formula	case	functional	remark	result
bare Mo(110)	reaction HfCl4 → HfCl3* + Cl* at a full inhibitor layer of pyridine (bound by pyridine → C5H4N* + ½ H2; 4.6 per nm²), 1.54 nm² cell	rev-vdW-DF2//r²SCAN+rVV10	not checked against measurements	ΔE‡ relative to the separated reactants 0.93 eV; reaction barrier from the adsorbed state 1.23 eV; ΔE_TS, inhibited minus uninhibited surface, each at its best site 3.77 eV
Cu2O(100) model of the Cu native oxide, with 5.6 bridging OH sites per nm²	reaction O-H* + MoCl5 → O-MoCl4* + HCl at a full inhibitor layer of (dimethylamino)trimethylsilane (bound by SiMe3(NMe2) + H* → SiC3H9* + C2H7N; 2.8 per nm²), cell footprint 1.43 nm²	r²SCAN+rVV10	not checked against measurements; an unconfirmed saddle	ΔE‡ relative to the separated reactants 1.04 eV; ΔE_TS, inhibited minus uninhibited surface, each at its best site 3.28 eV
amorphous TiO2 film surface with an areal OH density of 4.1/nm²	reaction [C4H9S]* + Ru(tmm)(CO)3 → [C4H9S]Ru(tmm)(CO)2* + CO (Ru(tmm)(CO)3 = tricarbonyl(trimethylenemethane)ruthenium) at a full inhibitor layer of butanethiol (bound by BuSH + OH* → C4H9S* + H2O; 2.7 per nm²), cell footprint 1.46 nm²	HSE06-D3(BJ)//r²SCAN+rVV10	not checked against measurements; from a constrained structure, not a true saddle; one patch of a glass that a learned potential made	ΔE‡ relative to the separated reactants 0.70 eV; reaction barrier from the adsorbed state 1.53 eV
amorphous Ta2O5 film surface with an areal OH density of 4.7/nm²	reaction O-H* + Hf(NMe2)4 → O-Hf(NMe2)3* + HNMe2 (Hf(NMe2)4 = tetrakis(dimethylamido)hafnium) at a full inhibitor layer of aniline (bound by aniline + OH* → C6H6N* + H2O; 3.9 per nm²), less one molecule per cell,, cell footprint 1.27 nm²	HSE06-D3(BJ)//r²SCAN+rVV10	not checked against measurements; from a constrained structure, not a true saddle; one patch of a glass that a learned potential made; the slab has a lower form; the top may be a constrained point on the way into the layer	ΔE‡ relative to the separated reactants -0.74 eV
amorphous HfO2 film surface with an areal OH density of 6.7/nm²	reaction O-H* + Hf(NEtMe)4 → O-Hf(NEtMe)3* + HNEtMe (Hf(NEtMe)4 = tetrakis(ethylmethylamido)hafnium) at a full inhibitor layer of aniline (bound by aniline + OH* → C6H6N* + H2O; 4.2 per nm²), cell footprint 1.19 nm²	ωB97M-V//r²SCAN+rVV10	not checked against measurements; a surface atom is drawn up, over an unknown barrier; an unconfirmed saddle; one patch of a glass that a learned potential made	ΔE‡ relative to the separated reactants 1.17 eV; ΔE_TS, inhibited minus uninhibited surface, each at its best site 3.42 eV
NH2/NH-terminated amorphous Si3N4 (4.3 NH2/nm², 4.3 NH/nm²)	reaction N-H* + MoO2Cl2 → N-MoO2Cl* + HCl at a full inhibitor layer of 1,2,4-triazole (bound by triazole + NH2* → C2H2N3* + NH3; 3.4 per nm²), cell footprint 1.16 nm²	HSE06-D3(BJ)//r²SCAN+rVV10	not checked against measurements; its edge-sharing tetrahedra may be unusually reactive; one patch of a glass that a learned potential made; the slab has a lower form	ΔE‡ relative to the separated reactants 0.40 eV; reaction barrier from the adsorbed state 1.73 eV
bare (110) face of tungsten	reaction HfCp(OMe)3 → C8H13HfO3* + H* (by C-H scission; HfCp(OMe)3 = (cyclopentadienyl)trimethoxohafnium) at a full inhibitor layer of acetic acid (bound by AcOH → C2H3O2* + ½ H2; 7.4 per nm²), less one molecule per cell,, cell footprint 1.48 nm²	optB88-vdW//r²SCAN+rVV10	not checked against measurements	ΔE‡ relative to the separated reactants 1.40 eV; reaction barrier from the adsorbed state 1.89 eV; ΔE_TS, inhibited minus uninhibited surface, each at its best site 3.84 eV
bare (0001) face of ruthenium	reaction Hf(NMe2)4 → C8H23HfN4* + H* (by C-H scission; Hf(NMe2)4 = tetrakis(dimethylamido)hafnium) at a full inhibitor layer of diethyl sulfide (bound by Et2S → C2H5S* + C2H5*; 2.5 per nm²), less one molecule per cell,, cell footprint 1.57 nm²	optB88-vdW//r²SCAN+rVV10	not checked against measurements; the inhibitors move aside, over an unknown barrier	ΔE‡ relative to the separated reactants -0.58 eV; reaction barrier from the adsorbed state 0.78 eV; ΔE_TS, inhibited minus uninhibited surface, each at its best site 2.15 eV
methylated amorphous SiO2 (a model of SiOCH), with 2.8 Si-CH3 and 1.4 OH per nm²	reaction O-H* + Ru(dmpd)2 → O-Ru(dmpd)* + Hdmpd (Ru(dmpd)2 = bis(2,4-dimethylpentadienyl)ruthenium) at a full inhibitor layer of (dimethylamino)trimethylsilane (bound by SiMe3(NMe2) + H* → SiC3H9* + C2H7N; 0.7 per nm²), 1.45 nm² cell	ωB97M-V//r²SCAN+rVV10	not checked against measurements; one patch of a glass that a learned potential made; the slab may have a lower form	ΔE‡ relative to the separated reactants 1.03 eV; reaction barrier from the adsorbed state 1.78 eV; ΔE_TS, inhibited minus uninhibited surface, each at its best site 0.62 eV; energy change of reaction from isolated reactants to adsorbed products 0.29 eV; reaction energy to the fully separated products, referenced to the separated reactants 1.20 eV
(0001) surface of wurtzite CoO bearing 5.7 bridging OH groups per square nanometre, representing cobalt native oxide	reaction O-H* + Hf(NMe2)4 → O-Hf(NMe2)3* + HNMe2 (Hf(NMe2)4 = tetrakis(dimethylamido)hafnium) at a full inhibitor layer of aniline (bound by aniline + OH* → C6H6N* + H2O; 3.6 per nm²), less one molecule per cell,, cell footprint 1.40 nm²	rev-vdW-DF2//r²SCAN+rVV10	not checked against measurements; the reference layer relaxed to a lower form; this method nearly closes the oxide's gap	ΔE‡ relative to the separated reactants 0.10 eV; reaction barrier from the adsorbed state 0.99 eV
x = 1.75 composition of a-SiOₓ modeled by Si40O70	reaction Si-Si + HF → Si-F + H-Si of one molecule with one Si-Si bond, one site selected for a low-lying transition state, d(Si–Si) = 2.29 Å, attacked Si with 3 O and 1 Si neighbors, leaving Si with 3 O and 1 Si, ∠ at the latter = 100°, 109° and 120° from this bond	rev-vdW-DF2 on r²SCAN+rVV10 geometries	barely checked against measurements; the glass is a bond-switching model; other bonds change too; probably about 0.2 eV too low, to judge by coupled cluster on molecules	energy of the transition state with respect to the separated reactants (free molecule and glass) 1.26 eV; activation energy relative to the molecule's lowest-energy state next to the bond 0.99 eV
bare (111) face of copper	reaction Hf(OtBu)4 → Hf(OtBu)3* + OtBu* (Hf(OtBu)4 = tetrakis(tert-butoxo)hafnium) at a full inhibitor layer of acetylacetone (enol) (bound by Hacac → C5H7O2* + ½ H2; 2.7 per nm²), cell footprint 1.48 nm²	r²SCAN+rVV10	not checked against measurements; an unconfirmed saddle; the inhibitors move aside, over an unknown barrier	ΔE‡ relative to the separated reactants 1.12 eV; reaction barrier from the adsorbed state 1.88 eV; ΔE_TS, inhibited minus uninhibited surface, each at its best site 2.15 eV